First-principles data

orthorhombic Pt2MnAsF3 in Imma, no. 74 by r²SCAN+rVV10 → theoretical density 8.95 g/cm^3, ΔE vs. competing phases 96 meV atom⁻¹, energy of cohesion 4.74 eV atom⁻¹, density of states at the Fermi level 0.35 per eV per atom
rhombohedral sodium copper telluride (NaCu3Te2) in R3m, no. 160 by r²SCAN+rVV10 → theoretical density 6.14 g/cm^3, ΔE vs. competing phases 55 meV atom⁻¹, energy of cohesion 3.36 eV atom⁻¹
monoclinic cobalt thorium chloride (CoThCl6) in P2_1/c, no. 14 by r²SCAN+U+rVV10 → theoretical density 4.06 g/cm^3, ΔE vs. competing phases 40 meV atom⁻¹
Mn2Co4Ga in R-3m by r2SCAN → theoretical density 8.55 g/cm^3, ΔE vs. competing phases 10 meV atom⁻¹, energy of cohesion 4.21 eV atom⁻¹, density of states at the Fermi level 0.46 per eV per atom
Ti4CN3 in Pm-3m by r2SCAN → theoretical density 5.30 g/cm^3, ΔE vs. competing phases 5 meV atom⁻¹, energy of cohesion 6.82 eV atom⁻¹, density of states at the Fermi level 0.36 per eV per atom
CTeO5 in P-1 by r²SCAN+rVV10 → theoretical density 3.60 g/cm^3, ΔE vs. competing phases 57 meV atom⁻¹, energy of cohesion 4.61 eV atom⁻¹
hexagonal Rh9Zr2Sc5Y4B16 in P6/mmm, no. 191 by r2SCAN → theoretical density 6.79 g/cm^3, ΔE vs. competing phases 42 meV atom⁻¹, energy of cohesion 6.30 eV atom⁻¹, density of states at the Fermi level 0.39 per eV per atom
rhombohedral NbO2F in R3, no. 146 by r2SCAN → theoretical density 3.25 g/cm^3, ΔE vs. competing phases 150 meV atom⁻¹, energy of cohesion 6.20 eV atom⁻¹; vs experiment: NbO2F (Pm-3m): density 4 g/cm³
orthorhombic ZrO5C2 in Pnma, no. 62 by r²SCAN+rVV10 → theoretical density 4.03 g/cm^3, ΔE vs. competing phases 70 meV atom⁻¹, energy of cohesion 6.59 eV atom⁻¹
monoclinic TeSO in P2_1, no. 4 by r²SCAN+rVV10 → theoretical density 4.15 g/cm^3, ΔE vs. competing phases 89 meV atom⁻¹, energy of cohesion 3.32 eV atom⁻¹, density of states at the Fermi level 0.04 per eV per atom
orthorhombic chromium tin oxide (CrSn2O6) in Pbcn, no. 60 by r²SCAN+U+rVV10 → theoretical density 6.50 g/cm^3, ΔE vs. competing phases 63 meV atom⁻¹
monoclinic cobalt gallium niobium sulfide (CoGaNbS4) in Pm, no. 6 by r²SCAN+rVV10 → theoretical density 4.61 g/cm^3, ΔE vs. competing phases 48 meV atom⁻¹, energy of cohesion 4.78 eV atom⁻¹, density of states at the Fermi level 0.17 per eV per atom
hexagonal Co2Ge by r2SCAN → theoretical density 9.17 g/cm^3, energy of cohesion 4.35 eV atom⁻¹, density of states at the Fermi level 0.609 per eV per atom; vs experiment: density 8.91 g/cm³ (hexagonal, theoretical)
LaBiZnO4 in C2221, no spin by r²SCAN+rVV10 → theoretical density 7.87 g/cm^3, energy of cohesion 5.04 eV atom⁻¹
monoclinic tantalum molybdenum sulfide (Ta3MoS8) in Cm, no. 8 by rev-vdW-DF2 → theoretical density 6.55 g/cm^3, ΔE vs. competing phases 8 meV atom⁻¹, density of states at the Fermi level 0.60 per eV per atom
hexagonal iron chromium nitride (FeCr3N8) in P-6m2, no. 187 by r2SCAN → theoretical density 5.64 g/cm^3, ΔE vs. competing phases 312 meV atom⁻¹, energy of cohesion 4.60 eV atom⁻¹